Computed values

the reaction CCCHO* + O* → CCCO* + OH* on Ru(10-15) by harmonic transition-state theory on optB88-vdW//rev-vdW-DF2 (remark: the same calculation in rev-vdW-DF2 missed its lab check on barriers) → log10 of the forward rate coefficient in s⁻¹ per surface site at 200 °C, for unit coverages of the reactants -3.6, log10 of the forward rate coefficient in s⁻¹ per surface site at 300 °C, for unit coverages of the reactants -0.6, log10 of the forward rate coefficient in s⁻¹ per surface site at 400 °C, for unit coverages of the reactants 1.5, log10 of the reverse reaction rate per site in s⁻¹ at unit coverages and 300 °C 0.6